| Formula | Space group | Case | Functional | Work function Φ [eV] |
|---|---|---|---|---|
| LaAuAs(11-20) | P63/mmc, No. 194 | film thickness 6.6 Å | GGA-PBEsol | 3.67 |